Computed values

At the harmonic transition-state theory on RPBE//rev-vdW-DF2 level, the elementary step C2H2* → 2CH* on the Mo(321) surface shows a log10(k_f/s⁻¹) at 200 °C of -1.5, a log10(k_f/s⁻¹) at 300 °C of 1.2, a log10(k_f/s⁻¹) at 400 °C of 3.0, a log10(k_rev/s⁻¹) at 300 °C, per site at unit coverages of 2.6 and a log10 of the reactive sticking coefficient at 300 °C of 0.0.
At the harmonic transition-state theory on rev-vdW-DF2 level, the loss of one H atom from adsorbed CH3CH2C(C)O to the Ru(10-15) surface, leaving CH3CHC(C)O* and H* (remark: this method missed its lab check on barriers) shows a log10(k_f/s⁻¹) at 200 °C of 10.1, a log10(k_f/s⁻¹) at 300 °C of 10.5, a log10(k_f/s⁻¹) at 400 °C of 10.8 and a log10(k_rev/s⁻¹) at 300 °C, per site at unit coverages of 6.4.